Formula  Space group  Theory  DOS within ~0.2 eV of EF [states/eV per atom]
orthorhombic PtPdAgIn  Pmmm  WC  0.208